A sheet of SnSb2Te4 (+1% biaxial strain in its plane) was studied in GGA-PBE, where its computed band gap Eg equals 0.57 eV.
Within r²SCAN+SOC, cubic GaCd3N in No. 221 (at the lattice parameters of Zn3GaN) is found to have a computed band gap Eg of 0.00 eV.
Within GW (G₀W₀@PBE), monoclinic SbAlP2 in No. 8 is found to have a computed band gap Eg of 0.72 eV.
trigonal HgCd5S6 in No. 156 was studied in GGA-PBEsol, where its computed band gap Eg equals 0.61 eV.